Computed values

amorphous SiO2 surface bearing 4.1 OH groups per nm², reaction butanal → C4H8O* (in which the surface's O-Si bond parts), 1.45 nm² cell, gas at 10 Pa
functional: transition-state theory on rev-vdW-DF2//r2SCAN+rVV10
remark: this method missed its lab check on sticking probabilities; one patch of a glass that a learned potential made; the slab has a lower form; with estimated vibrations
log10 of the net rate per site in s⁻¹ at 150 °C, ignoring competing reactions: -11.8
log10 of the net rate per site in s⁻¹ at 250 °C, ignoring competing reactions: -9.8
log10 of the net rate per site in s⁻¹ at 350 °C, ignoring competing reactions: -8.5
log10 of the net rate per site in s⁻¹ at 450 °C, ignoring competing reactions: -7.6

Cu (Fm-3m), freestanding (110) thin film (t = 1.14 nm), 9 atomic layers, 300 K, current along [001]
functional: r2SCAN meta-GGA
remark: not checked against measurements
ballistic Landauer conductance per width: 14.1 G₀/nm
area-normalized ballistic conductance: 0.963 ×10¹⁵ S/m²
area-normalized ballistic conductance relative to bulk: 0.870
electrical conductivity normalized to the bulk value for the same constant relaxation time: 0.786